CdZn2Ge3As6 (C2) was studied in r2SCAN-L (remark: doubtful: it includes the strain energy of another functional's geometry), where its enthalpy of mixing ΔH_mix from the P-4m2 end members ZnGeAs2 and CdGeAs2 equals 6.770 meV/atom.